Simulation summary

| Crystal | Space group | System | Theory | Remark | Result |
|---|---|---|---|---|---|
| BaVS3 | C222_1, No. 20 | - | r2SCAN+D3(BJ) | - | N(E) within ~0.2 eV of EF 0.341 states/eV per atom; spin polarisation of the electronic states near the Fermi level 78.32 %; maximum local spin moment 1.020 μB |
| Y2SiSe(101) slab | I4_1/amd, No. 141 | 10.3 Å thick | GGA-PBEsol | - | N(E) within ~0.2 eV of EF 0.230 states/eV per atom |
| MoCu4 | I4/mmm | - | HISS | - | N(E) within ~0.2 eV of EF 0.292 states/eV per atom |
| Ru2CoAl3 | P4/nmm | (100) surface, 10.4 Å film | HSE | - | N(E) within ~0.2 eV of EF 0.360 states/eV per atom |
| Sr2AuCu(010) slab | P2_1/m, No. 11 | 8.9 Å thick | HSE | - | N(E) within ~0.2 eV of EF 0.391 states/eV per atom |
| ScHfSn(100) slab | P4/nmm, No. 129 | 10.5 Å thick | GGA-PBEsol | - | N(E) within ~0.2 eV of EF 1.085 states/eV per atom |
| FeRh2Al8(001) slab | Immm, No. 71 | 5.3 Å thick | HSE | not the ground state | N(E) within ~0.2 eV of EF 0.317 states/eV per atom; maximum local spin moment 2.357 μB |
| TiIr4Al5 | P4/mmm, No. 123 | - | mBEEF | - | N(E) within ~0.2 eV of EF 0.261 states/eV per atom |
| rock-salt ScSe(110) slab | - | 21.0 Å thick | GGA-PBEsol | - | N(E) within ~0.2 eV of EF 0.626 states/eV per atom |
| Ag3O4(010) slab | P2_1/c, No. 14 | 4.6 Å thick | DFT-LDA | - | N(E) within ~0.2 eV of EF 0.859 states/eV per atom |
| ZrMnGe(010) slab | Pnma, No. 62 | 3.7 Å thick | r²SCAN | - | N(E) within ~0.2 eV of EF 0.557 states/eV per atom; spin polarisation of the electronic states near the Fermi level -49.11 %; maximum local spin moment 3.775 μB |
| Ir2Rh | - | film, in (001) orientation,, ca. 11 Å thick, outermost rhodium exchanged for gold | v2-sregTM | - | N(E) within ~0.2 eV of EF 1.232 states/eV per atom |
| Ir3Pt | R-3m | (11-20) surface, 5.5 Å film | HSE | - | N(E) within ~0.2 eV of EF 1.006 states/eV per atom |
| Zr3As2(100) slab | Pnma, No. 62 | 10.5 Å thick | r²SCAN | - | N(E) within ~0.2 eV of EF 0.803 states/eV per atom |
| MoCrC(11-20) slab | P3m1, No. 156 | 4.4 Å thick | TASK | - | N(E) within ~0.2 eV of EF 0.853 states/eV per atom |
| CrPdAs | Pnma | (001) surface, 15.1 Å film | HSE | - | N(E) within ~0.2 eV of EF 0.295 states/eV per atom; spin polarisation of the electronic states near the Fermi level 10.45 % |
| TiPdNiGa(110) slab | F-43m, No. 216 | 4.2 Å thick | r²SCAN | - | N(E) within ~0.2 eV of EF 0.940 states/eV per atom |
| CaLaS2 | - | film, in (110) orientation,, ~12 Å thick ({100} of the parent cubic lattice), outermost Ca replaced by Mg | r²SCAN | - | N(E) within ~0.2 eV of EF 0.406 states/eV per atom |
| Hf2IrCo2 | - | film, in (100) orientation,, film thickness ~10 Å, plane indexed on the ordered lattice, Fe replacing the outermost Co atoms | GGA-PBEsol | - | N(E) within ~0.2 eV of EF 1.015 states/eV per atom; spin polarisation of the electronic states near the Fermi level -27.44 %; maximum local spin moment 2.701 μB |
| ZrMoGe | Pnma | (010) surface, 7.1 Å film | TM | - | N(E) within ~0.2 eV of EF 0.600 states/eV per atom |
| ScNbGe(001) slab | P4/nmm, No. 129 | 14.8 Å thick | DFT-LDA | - | N(E) within ~0.2 eV of EF 0.932 states/eV per atom |
| Ta2CN(11-20) slab | P-6m2, No. 187 | 4.5 Å thick | HSE | - | N(E) within ~0.2 eV of EF 0.497 states/eV per atom |
| TaNbC(11-20) slab | P3m1, No. 156 | 7.8 Å thick | optB86b-vdW | - | N(E) within ~0.2 eV of EF 0.622 states/eV per atom |
| HfRhGe(10-10) slab | P-62m, No. 189 | 5.7 Å thick | GGA-PBEsol | - | N(E) within ~0.2 eV of EF 0.714 states/eV per atom |